MACE-MPA-0 (machine-learned potential) gives MgGa2Al2 (I4/mmm, No. 139) (remark: without LO-TO splitting) a highest optical phonon frequency at Γ of 269 cm⁻¹.

WC gives ScGeIO6 (P312, No. 149) (remark: doubtful: it relaxed to a cell whose proportions differ from the given one's by over 8%; without LO-TO splitting) a highest optical phonon frequency at Γ of 630 cm⁻¹.

PET-OMat-S (machine-learned potential) predicts that Sc2In2GaN5 (C2/m) (remark: without LO-TO splitting) has a highest optical phonon frequency at Γ of 575 cm⁻¹.

rVV10 predicts that Ge2Ga2Se5 (R3m, No. 160) (remark: without LO-TO splitting) has a highest optical phonon frequency at Γ of 237 cm⁻¹.

GFN1-xTB (tight binding) gives ordered Sn0.375Si0.125Ge0.5 (Amm2, No. 38) (remark: without LO-TO splitting) a highest optical phonon frequency at Γ of 354 cm⁻¹.

GGA-PBEsol gives ScGa6AlN8 (P-42m, No. 111) (remark: without LO-TO splitting) a highest optical phonon frequency at Γ of 738 cm⁻¹.

HSE gives BaRh3B2 (P6/mmm, No. 191) (+2% (0001) biaxial strain, out-of-plane dimension fixed) (remark: without LO-TO splitting) a highest optical phonon frequency at Γ of 541 cm⁻¹.

vdW-DF-cx predicts that MgLu3C (Pm-3m) (remark: without LO-TO splitting) has a highest optical phonon frequency at Γ of 315 cm⁻¹.

SevenNet-l3i5 (machine-learned potential) gives Ni3Sn (P63/mmc) (-1.6% biaxial strain in the (10-10) plane) (remark: without LO-TO splitting) a highest optical phonon frequency at Γ of 275 cm⁻¹.

PET-OMat-S+D3(BJ) (machine-learned potential) gives Li2AcInSe3S (Cm, No. 8) (remark: without LO-TO splitting) a highest optical phonon frequency at Γ of 377 cm⁻¹.

r²SCAN predicts that Be2Zn3S4Se (I-4m2, No. 119) (+1.2% shear deformation between [100] and [001]) (remark: without LO-TO splitting) has a highest optical phonon frequency at Γ of 594 cm⁻¹.

HSEsol gives Hf2Ti2O (P4/mmm, No. 123) (remark: without LO-TO splitting) a highest optical phonon frequency at Γ of 499 cm⁻¹.

MACE-MPA-0 (machine-learned potential) predicts that CrB-type yttrium monosilicide (Cmcm, No. 63) (+3% (100) biaxial strain) (remark: without LO-TO splitting) has a highest optical phonon frequency at Γ of 257 cm⁻¹.

r²SCAN predicts that double perovskite Ba2ScNbO6 (Fm-3m) (remark: without LO-TO splitting) has a highest optical phonon frequency at Γ of 794 cm⁻¹.

GGA-PBEsol gives VW3CN3 (P3m1, No. 156) (remark: without LO-TO splitting) a highest optical phonon frequency at Γ of 703 cm⁻¹.

HSE predicts that KBr2 (C2/m, No. 12) (+1.5% (100) biaxial strain) (remark: without LO-TO splitting) has a highest optical phonon frequency at Γ of 201 cm⁻¹.

GGA-PBEsol predicts that KRb3Pt2H4 (P-4m2, No. 115) (under uniaxial strain of -0.8% in the [100] direction) (remark: without LO-TO splitting) has a highest optical phonon frequency at Γ of 2005 cm⁻¹.

HSE predicts that SrGaB2O6 (R-3, No. 148) (remark: without LO-TO splitting) has a highest optical phonon frequency at Γ of 1255 cm⁻¹.

EAM (force field) gives Mo2Co3Ni (P-6m2) (remark: without LO-TO splitting) a highest optical phonon frequency at Γ of 278 cm⁻¹.

r²SCAN+D3(BJ) gives Cs2GeF2Cl4 (I4/mmm) (at 4 GPa) (remark: without LO-TO splitting) a highest optical phonon frequency at Γ of 566 cm⁻¹.

HSE gives Cu3AsS4 (P-43m, No. 215) (+2.4% (001) biaxial strain, out-of-plane dimension fixed) (remark: without LO-TO splitting) a highest optical phonon frequency at Γ of 337 cm⁻¹.

rVV10 predicts that SnSSe (P3m1, No. 156) (remark: without LO-TO splitting) has a highest optical phonon frequency at Γ of 307 cm⁻¹.

PET-OMAD-S (machine-learned potential) predicts that La3Al (Pm-3m, No. 221) (remark: without LO-TO splitting) has a highest optical phonon frequency at Γ of 154 cm⁻¹.

GGA-PBEsol predicts that ordered VW0.5Mo0.5 (Fm-3m, No. 225) (at 1.5 GPa) (remark: without LO-TO splitting) has a highest optical phonon frequency at Γ of 298 cm⁻¹.

PET-OMat-S (machine-learned potential) predicts that Mo4CuPt3 (Amm2, No. 38) (remark: without LO-TO splitting) has a highest optical phonon frequency at Γ of 231 cm⁻¹.

rVV10 gives α-oxygen (O) (at 1.5 GPa) (remark: without LO-TO splitting) a highest optical phonon frequency at Γ of 1498 cm⁻¹.

r²SCAN gives Ca3Hg2P4 (C2/m, No. 12) (remark: without LO-TO splitting) a highest optical phonon frequency at Γ of 415 cm⁻¹.

PET-MAD-S 1.6 (machine-learned potential) predicts that Hf5CN4 (I4/m) (at 6 GPa) (remark: without LO-TO splitting) has a highest optical phonon frequency at Γ of 616 cm⁻¹.

GGA-PBEsol gives InSnSb (P63mc, No. 186) (under uniaxial strain of -2.4% in the [0001] direction) (remark: without LO-TO splitting) a highest optical phonon frequency at Γ of 133 cm⁻¹.

HSE gives NaBiHf2O6 (R3) (remark: without LO-TO splitting) a highest optical phonon frequency at Γ of 805 cm⁻¹.

HSE predicts that Mg6Ir2Cu (P-3m1) (remark: without LO-TO splitting) has a highest optical phonon frequency at Γ of 342 cm⁻¹.

PET-OMat-S (machine-learned potential) gives Y2Cu2Sn (Cmmm, No. 65) (remark: without LO-TO splitting) a highest optical phonon frequency at Γ of 192 cm⁻¹.